DFT results

| formula | space group | case | functional | remark | result |
|---|---|---|---|---|---|
| tetragonal ScGe₂TaO₈ | #119 | - | DFT (PBEsol) | - | Hill shear modulus 89.02 GPa; VRH-averaged elastic modulus E 234.4 GPa; elastic stiffness c11 364.6 GPa; elastic stiffness c12 89.10 GPa; elastic stiffness c13 142.6 GPa; elastic stiffness c33 465.1 GPa |
| monoclinic LiZnCl₃ | #12 | neutral native chlorine interstitial, supercell size: 30 atoms, reference: pure elements | DFT (LDA) | doubtful | E_f 0.8 eV |